DFT results

Compound, Symmetry, Case, Theory, Remark, Result
"HfO2(-111) (monoclinic, clean surface)", -, "band of the antisymmetric N-C stretch of CH3 bonded to N (mixed with the rock of CH3 bonded to N; the lower in wavenumber of 2 such; one mode per cell) at the reacting site after the step SiMe2(NMe2)2 → SiMe2(NMe2)* + NMe2*, 1.3 nm² cell", r²SCAN+rVV10, such values missed their lab check in r2SCAN+rVV10; the product may have lower forms, harmonic frequency 1049 cm⁻¹; vibrational wavenumber in the harmonic approximation with hydrogen exchanged for deuterium 827 cm⁻¹
diamond-cubic Ge, Fd-3m, "C on Ge's site next to N on Ge's site, at the measured lattice, charge 0, spin 1/2, about C3v symmetry, nucleus: Ge with 4 Ge at 2.44 to 2.50 Å, 3.88 Å from the atom with the most spin, mean of 6 alike", r²SCAN on HSE06 geometries, -, net spin within the atom's Voronoi cell 0.009 electrons
gas-phase oxidative addition MoHCp(CO)2 + SiH2Cl2 → MoH(SiH2Cl)CpCl(CO)2, -, -, transition-state theory with Eckart tunneling on PBE0-D3(BJ)//ωB97X-D3(BJ), "the same calculation in ωB97M-V missed its lab check on rates; overstated, as the saddle lies below the reactants; may be far slower at low pressure", log10(k∞/cm³ molecule⁻¹ s⁻¹) at 100 °C -9.6; log10(k∞/cm³ molecule⁻¹ s⁻¹) at 200 °C -10.0; log10(k∞/cm³ molecule⁻¹ s⁻¹) at 300 °C -10.8; log10(k∞/cm³ molecule⁻¹ s⁻¹) at 400 °C -11.5
amorphous 1:3:6 indium-gallium-zinc oxide, -, "O atom (bonded to 1 Ga and 3 Zn; to 1 Ga and 2 Zn without the defect; 2.46 Å from the defect) at interstitial H (charge -1; as H on metal; nearest metals Zn at 1.7 Å, Ga at 1.7 Å, Zn at 2.5 Å, Zn at 2.9 Å and Zn at 3.1 Å)", r2SCAN, "not checked against measurements; a learned potential made the glass; usually not the lowest form at this charge; without the cell's charged background, about 0.2 eV higher per unit of positive charge; with the core hole its sign may differ", "O 1s binding energy shift without final-state effects, relative to the O average in the defect-free film -0.67 eV; ΔEB(O 1s, initial state) with respect to the same site in the defect-free cell -0.14 eV"
wurtzite AlN, P63mc, "S on N's site next to Zr on Al's site, charge 0, spin 1, about C3v symmetry, nucleus: Al with 4 N at 1.83 to 1.91 Å, 3.2 Å from the atom with the most spin, mean of 6 alike", r²SCAN on HSE06 geometries, "the sign means little, as η is near 1", ²⁷Al CQ -3.69 MHz
2H-MoTe2 (space group P63/mmc) with F replacing 1% of the Te atoms (2.6×10²⁰ cm⁻³), -, "bulk layered crystal, periodic array of neutral dopants, at the undoped r2SCAN+rVV10 lattice, site symmetry m, no spin-orbit coupling", LAK on r²SCAN+rVV10 geometries, "not checked against measurements; another form is close in energy, and other methods may prefer it; one dopant per cell can't show mixed charge states", free-carrier-to-dopant ratio n_free/N_dop (carriers in host bands) 0.00
Ni at the Σ13 (510)[001] symmetric tilt grain boundary in bcc Mo, -, 1.32 solute atoms per nm², RPBE, the same calculation in r2SCAN missed its lab check, "minimum segregation energy over all sites, relative to the most stable bulk Mo site (negative if bound) -1.37 eV"
β-Ga2O3, -, "defect pair of an oxygen vacancy and a calcium atom occupying a gallium lattice site (V_O–Ca_Ga), charge 0, spin 1/2, on the O site with 3 Ga at a mean 1.91 Å and the Ga site with 6 O at a mean 2.00 Å, about C1 symmetry, nucleus: O with 3 Ga at 1.83 to 1.96 Å, 3.26 Å from the atom with the most spin", r²SCAN on HSE06 geometries, this charge is never the stable one, ¹⁷O NQCC 4.71 MHz; net spin within the atom's Voronoi cell 0.024 electrons
interstitially dissolved O in the subsurface region of Ti5Si3(0001) terminated by Si and Ti, -, "the most weakly bound atom of an adsorbed layer of 4.2 O atoms/nm² (2 per cell), with the others left on the surface, most stable site up to 2.15 Å deep", BEEF-vdW on rescaled rev-vdW-DF2 geometries, the same calculation in rev-vdW-DF2 missed its lab check on pure metals, energy relative to adsorbed O -1.28 eV
amorphous Ga-Zn mixed oxide with a molar Ga-to-Zn ratio of 1:1, -, "Zn atom (bonded to 4 O; 3.49 Å from the defect) at an O vacancy holding one H (charge +1; as H on metal; the missing O was bonded to 2 Ga and 1 Zn; nearest metals Ga at 1.6 Å, Ga at 2.0 Å, Zn at 2.5 Å, Zn at 3.1 Å and Zn at 3.3 Å)", r2SCAN, "such values missed their lab check; a learned potential made the glass; the sign means little, as η is near 1", C_Q(⁶⁷Zn) -18.5 MHz; asymmetry parameter η of the electric field gradient tensor 0.92
"intermediate in the aqueous oxidation of the Si-Si bond of SiF2-Si on an edge of a ten-atom cage cut from silicon and capped with H, as on a (100) face (a cluster model of silicon) by H2O2 with HCl", -, "3 further explicit waters, etchant at 1 mol/L, its parts already together, multistep oxidation; at this point: adduct", ωB97M-V/SMD//B3LYP-D4, -, Wiberg bond order (WBO) of the silicon–silicon bond to the leaving group 0.88; IAO charge on the central Si atom 1.21 e; IAO partial charge of the leaving silicon atom -0.04 e; Wiberg bond index of the newly formed Si–O bond 0.45
reaction Ni(CH2CHCH2)(Cp)* → Ni(CH2CHCH)(Cp)* + H* on Ni-terminated δ-Ni2Si(100) (axes b < a < c) precovered with 3.8 Cl per nm², -, 1.05 nm² cell, RPBE//rev-vdW-DF2, "the layer rearranges into a higher form than its reference, and a lower one may exist; the barrier may be too high, as the path starts above the reactants' lowest state; the reactant is unbound in this method, so this means little", transition-state energy relative to the adsorbed reactant 0.23 eV
CH3F adsorbed on Al-terminated NiAl(100), -, -, optB88-vdW//rev-vdW-DF2, the same calculation in rev-vdW-DF2 missed its lab check, "adsorption energy E_ads (negative = bound) -0.44 eV; formation energy referenced to gas-phase CH4, HF and H2 0.63 eV"
IrCl3 + SiH2Cl2 → IrHCl2 + SiHCl3 ligand-exchange transition state in the gas phase, -, "triplet path, step 2 of 2", ωB97X-D3(BJ), -, r_Si–Cl (bond formed during the reaction) 2.69 Å; Si-Cl Mayer bond order (bond formed by the reaction) 0.38
bixbyite In2O3, -, "oxygen self-interstitial (O_i), charge -2, C3 symmetry, local vibrational mode: the 3rd highest of 3, 2-fold degenerate", r2SCAN, "its lab check passed, but had no case like this; less sure, as it changed much in a smaller cell; may lie within the host's longitudinal optical band", harmonic vibrational frequency 640 cm⁻¹; ¹⁸O-labelled mode wavenumber in the harmonic approximation (label replacing the ¹⁶O of the defect) 635 cm⁻¹
amorphous In-Ga oxide (In:Ga = 1:5), -, "O atom (bonded to 3 Ga at 1.84 to 1.90 Å), defect-free, quenched sample 6", r²SCAN with semicore states, such values missed their lab check; a learned potential made the glass, ¹⁷O quadrupole coupling constant (C_Q) 5.98 MHz